DFT results

[PBEsol+SOC] MnFe2Ni [P4mm], (1 1 0) facet, film thickness 3.4 Å: surface energy σ = 2.80 J/m^2
[rev-vdW-DF2] SrPd2ZnAl [I-4m2], (1 0 0) facet, film thickness 8.3 Å (remark: doubtful: it includes the strain energy of another functional's geometry): surface energy σ = 1.11 J/m^2
[WC] MnRhTe [F-43m], (110) surface, 6.4 Å film (remark: doubtful: it includes the strain energy of another functional's geometry): surface energy σ = 1.14 J/m^2
[OFR2] ordered CaMg1.5Zn0.5 [P6_3/mmc], (10-10) facet, film thickness 15.9 Å (remark: doubtful: it includes the strain energy of another functional's geometry): surface energy σ = 0.73 J/m^2
[EAM (force field)] Co4Pt5Ni4 [I4/m], (1 0 1) facet, film thickness 10.2 Å: surface energy σ = 2.74 J/m^2
[GGA-PBEsol] SrSnO3 [Cmcm], (1 1 0) facet, film thickness 12.2 Å: surface energy σ = 1.12 J/m^2
[optB88-vdW] CaTiN2 [Pmmn], (1 0 0) facet, film thickness 9.0 Å (remark: doubtful: it includes the strain energy of another functional's geometry): surface energy σ = 1.45 J/m^2
[GGA-PBEsol] Ca3AuIn3Ge2 [P-62m], (10-10) facet, film thickness 12.7 Å: surface energy σ = 0.87 J/m^2